Computed values

| Crystal | Space group | System | Functional | Remark | Result |
|---|---|---|---|---|---|
| amorphous Ga₂O₃ | - | Ga atom (with a share of the trapped electrons; neighbours O at 1.91, 1.91 and 1.94 Å; nearest metal Ga at 2.45 Å; 1.66 Å from the defect) at an O vacancy holding one H (charge -1; as H on metal; the missing O was bonded to 3 Ga; nearest metals Ga at 1.5 Å, Ga at 1.7 Å, Ga at 2.0 Å, Ga at 3.1 Å and Ga at 3.3 Å) | LAK on r2SCAN geometries | such values missed their lab check; a learned potential made the glass; metals trap two of the electrons | quadrupole coupling C_Q of ⁷¹Ga -25.1 MHz; field-gradient asymmetry η 0.47 |
| formation of Si(OH)₂(CF₃)(OP(O)(OH)₂) and SiH₃(OH) from H₃PO₄ and Si(OH)₂(CF₃)(OSiH₃) in water | - | undissociated molecules at 1 mol/L in pure water, no explicit solvent | ωB97M-V/C-PCM//B3LYP-D4 | checked against only a few measurements | Gibbs energy of reaction at 25 °C 24.0 kJ/mol |
| an O vacancy with 2 N in place of 2 O beside it near the interface of orthorhombic Hf0.5Zr0.5O2(100) on amorphous Al2O3 | - | 0.0 Å into the amorphous Al2O3 from interface 1 | TASK | one site in one model; a metastable level in HSE06; involves a charge at which two N have bonded as N2 or its anion; the defect moves or rebonds away from this site; a nearby site is lower; a lower state of another sort isn't counted; includes a wider rearrangement of the stack; its depth differs with its charge; the same calculation in HSE06 missed its lab check | transition level above valence band of orthorhombic Hf0.5Zr0.5O2 (+6/+5) 2.22 eV |
| wurtzite GaN co-doped with Ca (16.7% of cation sites) and Zr (16.7% of cation sites) | - | (0001) film at 0% biaxial strain, one quasi-random Ga32Ca8Zr8N48 cell | DFT-LDA | not checked against measurements | lattice constant a 3.325 Å; lattice constant c 5.239 Å |
| amorphous In-Ga-O with In:Ga = 2:1 | - | H atom (neighbours In at 1.83 Å (which has 4 O), In at 2.37 Å (5 O); nearest O at 2.59 and 2.63 Å) at an O vacancy holding one H (charge -1; as H on metal; the missing O was bonded to 4 In; nearest metals In at 2.0 Å, In at 2.2 Å, In at 2.4 Å, In at 2.6 Å and Ga at 3.4 Å) | LAK on r2SCAN geometries | such values missed their lab check, which had only other elements; a learned potential made the glass; it may ionize in a larger cell; metals trap two of the electrons, and in HSE06 such forms are almost never as stable as charge +1; includes a lasting rearrangement of the glass | quadrupole coupling C_Q of ²H 0.053 MHz; field-gradient asymmetry η 0.17 |
| monoclinic hafnia | #14 | Sn–Zr defect pair (Sn_Hf–Zr_Hf), charge -1, spin 1/2, about C1 symmetry, nucleus: Hf with 7 O at 2.06 to 2.23 Å, 4.0 Å from the atom with the most spin | r2SCAN on HSE06 geometries | this charge is never the stable one | net spin on the atom (in its Voronoi cell) 0.009 electrons |
| cubic boron nitride | - | C substituting for B, net spin 0 μB at charge +1 and 1 μB at charge 0 | HISS | one charge is never the lowest (negative U); such values missed their lab check | vertical photoionization energy (electron release from charge 0) 3.20 eV; vertical emission energy if radiative (hole capture at charge 0) 3.45 eV |
| reaction Si(OH)₃-OH + F⁻ (Si–O cleavage, aq) | - | 1 further explicit water, etchant at 1 mol/L, associative path | ωB97M-V/C-PCM//B3LYP-D4 | this method missed its lab check; with so few waters the barrier may be far off | Gibbs energy barrier at 25 °C (largest rise from the reactants or any minimum reached first) 57.9 kJ/mol; log10 of the Eyring rate per bond in s⁻¹ (25 °C, 1 mol/L of etchant) 2.6 |
| vacant oxygen site near the boundary between the Al₂O₃ overlayer and gallium-terminated GaAs(001) | - | 1.3 Å into the amorphous Al2O3 from interface 2, the lower cation-terminated (001) face of GaAs against Al2O3, at a site bonded to 2 Al + 1 Ga | TASK | one site in one model; not converged with the cell's size; a lower structure may be missing; the same calculation in HSE06 missed its lab check | effective correlation energy U (charge +1) 0.33 eV |
| elementary step AlFI₂* + * → AlFI* + I* on NiAl(100) with Al termination | - | - | r2SCAN+rVV10//rev-vdW-DF2 | this method puts whole depositions too far uphill | reaction energy (each species adsorbed separately) -0.16 eV |
| polar orthorhombic (Pca21) HfO2 with Y on 6.25% of the cation sites and compensating vacancies on 1.56% of the O sites | - | (001) film at +1% biaxial strain, one quasi-random Hf30Y2O63 cell, uniform polarization reversal with oxygen crossing the cation planes, through Pbcm | r2SCAN+rVV10 | this method missed its lab check; real films switch at far lower fields | intrinsic coercive field from the path's steepest slope (forward) 18.1 MV/cm; intrinsic coercive field from the path's steepest slope (backward) 17.6 MV/cm |
| loss of one F atom from adsorbed PFO to the Co(0001) surface, leaving PO* and F* | - | - | RPBE//rev-vdW-DF2 | not checked against measurements | reaction energy (each species adsorbed separately) -0.05 eV |
| rhombohedral YOF | R-3m | Pt on Y's site | HSE06 hybrid DFT | - | distance from the Pt atom to its nearest neighbour, O (charge 0) 1.89 Å; displacement of the Pt atom from the lattice site (charge 0) 1.08 Å; distance from the Pt atom to its nearest neighbour, O (charge -1) 1.97 Å; displacement of the Pt atom from the lattice site (charge -1) 1.14 Å; distance from the Pt atom to its nearest neighbour, O (charge -3) 2.01 Å; displacement of the Pt atom from the lattice site (charge -3) 1.16 Å |
| H-covered Si(001)-(2×1) with rebonded SB step edges, apart from the reacting sites | - | reaction BCl3(g) → BCl2* + Cl* (dissociative adsorption) at the two atoms of the upper terrace's last dimer (bare Si and bare Si), 4.73 nm² cell | r2SCAN+rVV10 | a bare dimer is flat rather than buckled in some state | B-Si distance at the transition state (a bond that the reaction forms) 3.14 Å; Cl-Si distance at the transition state (a bond that the reaction forms) 4.59 Å; B-Cl distance at the transition state (a bond that the reaction breaks) 1.75 Å; lower bound on the transition state's imaginary frequency 112 cm-1 |
| wurtzite ZnO (0001) slab model (space group P63mc, 7 cation layers, no substrate) | - | 2×2 cell, with 2 × (OH⁻ added on the positive face and H⁺ added on the negative face), doped with 2 N for O and 1 O vacancy per 36 Å² cell, dopants in the middle layers | LDA on r2SCAN+rVV10 geometries | not checked against measurements; unsure, as the film's gap is nearly or fully closed in r2SCAN+rVV10; sensitive to the arrangement of H; its sign can depend on which middle layer the dopants took | change on doping in the vacuum-level step (polarization's positive face minus polarization's negative face) 0.06 eV |
| the aqueous reaction HF + SiF3(OAl(OH)2(H2O)) → SiF4 + Al(OH)3(H2O) | - | undissociated molecules at 1 mol/L in pure water, no explicit solvent | ωB97M-V/SMD//B3LYP-D4 | checked against only a few measurements; the continuum hydrates HF too weakly | Gibbs energy of reaction at 25 °C 15.4 kJ/mol; electronic energy of reaction 29.6 kJ/mol |
| reaction H₂O + GeF₃(NH₂) → NH₃ + GeF₃(OH) in aqueous solution | - | undissociated molecules at 1 mol/L in pure water, no explicit solvent | DLPNO-CCSD(T)/CBS//B3LYP-D4 plus ωB97M-V/SMD solvation | checked against only a few measurements | Gibbs energy of reaction at 25 °C -2.2 kJ/mol |
| rutile stannic oxide | - | C substituting for O, net spin 1 μB at charge +5 and 0 μB at charge +4, in a metastable form at charge +5 | DD-r2SCAN | it has rearranged away from the named sites; one charge is never the lowest (negative U); the same atoms are lower as another defect; a lower electronic state was found; an unsure charge correction; such values missed their lab check | vertical emission energy if radiative (electron capture at charge +5) 1.18 eV; vertical photoionization energy (hole release from charge +5) 2.81 eV |
| reaction cyclo[C(CH₂CH₃)(SiI₂)CHCHCHCH]* → cyclo[C(CH₂CH₃)(SiI)CHCHCHCH]* + I* on Ni/Si-terminated NiSi(010) (axes b < a < c) | - | - | rev-vdW-DF2 | not checked against measurements | reaction energy (each species adsorbed separately) -0.28 eV |
| substitution step from [Hf(OH)₄(H₂O)₂] + C₆H₆O to [Hf(C₆H₅O)(OH)₃(H₂O)₂] + H₂O in water | - | ligand, in any protonation state: phenolate | r2SCAN-D4/SMD//B3LYP-D4 with no outer waters | not checked against measurements, and ωB97M-V/SMD's mean absolute error on binding constants is 9.3 log units | log10 of the equilibrium constant at 25 °C 1.1 |
| amorphous In-Zn-O with In:Zn = 5:1 | - | In atom (bonded to 5 O at 2.05 to 2.28 Å), defect-free, quenched sample 5 | r2SCAN meta-GGA | such values missed their lab check, which had only other elements; a learned potential made the glass | quadrupole coupling C_Q of ¹¹⁵In -312 MHz; field-gradient asymmetry η 0.79 |
| ZrB2 | P6/mmm | Si migration by the vacancy mechanism, on Zr's site, paired with a vacancy of Zr | HSE06 on r2SCAN geometries | not checked against measurements; a hybrid on so coarse a k-mesh is unreliable in a metal; activation energies built on it missed their lab check | migration barrier (within the (001) plane) 4.64 eV; top of the highest hop in which the guest moves (above the lowest guest-vacancy pair) 4.64 eV |
| non-crystalline In–Ga–Zn oxide with [In]:[Ga]:[Zn] = 1:1:2 | - | O atom (bonded to 1 Ga and 2 Zn; to 1 Ga and 3 Zn without the defect; 1.80 Å from the defect) at an O vacancy holding two H (charge +2; as one H on metal and a hydroxyl; the missing O was bonded to 2 In and 2 Zn; nearest metals Zn at 1.9 Å, In at 2.2 Å, In at 2.5 Å, Zn at 2.6 Å and Ga at 3.3 Å) | r2SCAN meta-GGA | not checked against measurements; a learned potential made the glass; without the cell's charged background, about 0.2 eV higher per unit of positive charge; with the core hole its sign may differ | initial-state O 1s binding-energy shift (relative to its element's mean in the defect-free film) 0.49 eV; initial-state O 1s binding-energy shift (relative to the same atom without the defect) 0.03 eV |
| the reaction SiH3CH3* → CH3* + SiH3* on Ni-terminated δ-Ni2Si(100) (axes b < a < c) precovered with 2.9 PF3 per nm² | - | 1.05 nm² cell | harmonic transition-state theory on optB88-vdW//rev-vdW-DF2 | the same calculation in rev-vdW-DF2 missed its lab check on clean surfaces' barriers; the barrier may be too high, as the path starts above the reactants' lowest state; the layer rearranges into a higher form than its reference, and a lower one may exist | log10 of the reaction probability per collision from the gas (300 °C, if the layer doesn't block it) -1.8 |
| Ti(N(CH3)2)2Cl2 adsorbed on Al-terminated Al3Ti(110) precovered with 5.0 C2H5 per nm² | - | 1.4 nm² cell | rev-vdW-DF2 | - | work function change on adsorption 0.39 eV; highest harmonic wavenumber of the adsorbate 3026 cm-1 |
| diamond-cubic germanium | - | substitutional Co dopant, at the measured lattice, charge 0, spin 1/2, about C3v symmetry, nucleus: Co with 4 Ge at 2.35 to 2.38 Å, part of the defect and with the most spin | PBEsol on HSE06 geometries | another electronic state than HSE06's; may be spin-contaminated | net spin on the atom (in its Voronoi cell) 0.920 electrons |
| reaction H₂O + GeF₂(OH)(OSiH₃) → SiH₃(OH) + GeF₂(OH)₂ in aqueous solution | - | undissociated molecules at 1 mol/L in pure water, no explicit solvent | ωB97M-V/C-PCM//B3LYP-D4 | checked against only a few measurements | Gibbs energy of reaction at 25 °C -4.2 kJ/mol |
| gas-phase dissociative ionization e⁻ + Ru(acac)2(cod) → Ru(acac)2 + cod⁺ + 2 e⁻ | - | acac: acetylacetonato, cod: 1,5-cyclooctadiene | r2SCAN-D4//ωB97X-D3(BJ) | not checked against measurements | thermochemical threshold energy at 0 K 10.67 eV |
| wurtzite aluminum nitride | #186 | Hf–vacancy defect pair (Hf_Al–Vac_Al), charge 0, spin 1, about Cs symmetry, nucleus: Al with 4 N at 1.87 to 1.89 Å, 1.87 Å from the atom with the most spin, mean of 2 alike, the lower in isotropic coupling's size of 2 such | PBEsol on HSE06 geometries | - | net spin on the atom (in its Voronoi cell) 0.002 electrons |
| bare TiN(100) | - | reaction AlMe2* → AlMe* + Me* (further dissociation; following AlMe3 → AlMe2* + Me*; the grafted Al is bonded to one N of the surface), 1.16 nm² cell | transition-state theory on r2SCAN+rVV10 | not checked against measurements; its electronic state is in doubt; the saddle may be that of another motion | log10 of the rate constant of crossing the barrier in s⁻¹ (100 °C) -4.9; log10 of the rate constant of crossing the barrier in s⁻¹ (200 °C) -1.2; log10 of the rate constant of crossing the barrier in s⁻¹ (300 °C) 1.3; log10 of the rate constant of crossing the barrier in s⁻¹ (400 °C) 3.0 |
| hydroxyl-covered monoclinic ZrO₂(001) with 7.5 bridged OH groups per nm² | - | loss peak (mostly the O-H stretch of hydrogen-bonded OH bonded to two Zr) in the infrared difference spectrum (after less before, reacting groups only, field normal to the surface, 20 cm-1 line width) of the step O-H* + MoO2Cl2 → O-MoO2Cl* + HCl, 1.1 nm² cell | r2SCAN+rVV10 | such values missed their lab check in r2SCAN+rVV10; the product may have lower forms | harmonic wavenumber 3541 cm-1 |
| hafnium orthosilicate (HfSiO₄) | #141 | Al–Si defect pair (Al_Si–Si_Hf), charge 0, spin 1/2, about C1 symmetry, nucleus: Si with 6 O at 1.78 to 1.93 Å and 1 Si at 2.62 Å, part of the defect, 1.78 Å from the atom with the most spin | HSE06 hybrid DFT | a lower, rearranged state exists; the isotropic part lacks core polarization | isotropic ²⁹Si hyperfine coupling a 20.5 MHz; axial ²⁹Si hyperfine coupling b (A∥ = a + 2b) -0.41 MHz |